wurtzite AlN (P63mc), interstitial O, charge -1, spin 1/2, about Cs symmetry, nucleus: Al with 5 N at 1.92 to 2.05 Å, 2.05 Å from the atom with the most spin by DFT-HSE06 (remark: this charge is never the stable one; the isotropic part lacks core polarization) -> smallest-magnitude principal value of the ²⁷Al hyperfine tensor -6.96 MHz, principal ²⁷Al hyperfine coupling of second-largest magnitude -22.0 MHz, principal ²⁷Al hyperfine coupling of largest magnitude -22.5 MHz